DFT results

Compound  Space group  System  Theory  Remark  Result
bare (110) face of In0.5Ga0.5As  -  surface As atom (bonded to 2 Ga and In, and to Mo of the adsorbate; 0.4 Å below the adsorbate-free surface's top heavy atom) beside intact adsorbed MoO2Cl2, surface concentration Γ = 0.69 nm⁻²  r2SCAN on r2SCAN+rVV10 geometries  the alloy is an ordered stand-in  ground-state Bader charge of As -0.69 e; net Bader charge of the core-ionized arsenic atom, core-hole charge included -0.76 e
zinc-blende GaAs  F-43m  Bi on Ga's site, charge +2  DFT (r2SCAN)  -  ⟨q_Bader⟩ over 4 As atoms at 2.7 Å from the defect centre -0.54 e; ⟨q_Bader⟩ over 11 Ga atoms at 4.1 Å from the defect centre 0.66 e